DFT results

hexagonal AlTaN₂ (No. 186) was studied in r2SCAN, where its density equals 9.25 g/cm³, its energy above competing phases equals 276 meV/atom and its cohesive energy equals 6.50 eV/atom. tetragonal LaAc₂V₂N₆ (No. 139) was studied in r2SCAN, where its density equals 8.10 g/cm³, its energy above competing phases equals 2 meV/atom, its cohesive energy equals 5.91 eV/atom and its states at Fermi level equals 0.26 per eV per atom. Li2CrO4 (R-3) was studied in r²SCAN+U, where its density equals 2.48 g/cm³ and its energy above competing phases equals -95 meV/atom. Measurements on it find a density of 2.426 g/cm³ (phenacite structure). Within r²SCAN+rVV10, orthorhombic Ag (No. 65) is found to have a density of 9.79 g/cm³, an energy above competing phases of 90 meV/atom, a cohesive energy of 3.08 eV/atom and a states at Fermi level of 0.27 per eV per atom. In experiments on Ag (Fm-3m), the density is 10.5 g/cm³ (pure) and the cohesive energy is 2.95 eV per atom (0 K). tetragonal Ni₂Pt₄Si₃ (No. 139) was studied in r2SCAN, where its density equals 12.65 g/cm³, its energy above competing phases equals 50 meV/atom, its cohesive energy equals 5.74 eV/atom and its states at Fermi level equals 0.32 per eV per atom. Within PBEsol, rhombohedral CsNi₃Ge₄ (No. 166) is found to have a density of 6.45 g/cm³, an energy above competing phases of 88 meV/atom and a states at Fermi level of 0.52 per eV per atom. orthorhombic Nb₃WIr₂Pt₆ (No. 25) was studied in PBEsol, where its density equals 18.34 g/cm³, its energy above competing phases equals 37 meV/atom and its states at Fermi level equals 0.55 per eV per atom. orthorhombic YZrNbO₆ (No. 50) was studied in r2SCAN, where its density equals 5.72 g/cm³, its energy above competing phases equals 26 meV/atom and its cohesive energy equals 7.23 eV/atom. Within r2SCAN, trigonal ZnSi₂N₂ (No. 164) is found to have a density of 3.71 g/cm³, an energy above competing phases of 423 meV/atom and a cohesive energy of 4.55 eV/atom. monoclinic OsSi₂P₄ (No. 4) was studied in r2SCAN, where its density equals 5.36 g/cm³, its energy above competing phases equals 37 meV/atom and its cohesive energy equals 4.80 eV/atom. orthorhombic LiCa₂Ge₃ (No. 69) was studied in PBEsol, where its density equals 3.90 g/cm³ and its states at Fermi level equals 0.27 per eV per atom. cubic InSi₂₃ (No. 223) was studied in r2SCAN, where its density equals 2.37 g/cm³, its energy above competing phases equals 118 meV/atom, its cohesive energy equals 4.46 eV/atom and its states at Fermi level equals 0.19 per eV per atom.